Task: estimate the result of a mean-field microkinetic model on optB88-vdW//rev-vdW-DF2 (worse than guessing on published processes) for thermal ALD of MoSi2 on Mo/Si-terminated tetragonal MoSi2(110) from MoF5, then SiH4, then H2 (doses: 10 Pa for 2 s then 100 Pa for 10 s then 100 Pa for 10 s, with 5 s purges) (remark: this model missed its lab check; growth from the precursor alone may be false; some by-products' volatility is assumed; a dose's limit may be the assumed depth at some temperatures).
Answer: lowest temperature of the ALD window (scanned from 50 to 400 °C) 50 °C and highest temperature of the ALD window (scanned from 50 to 400 °C) 400 °C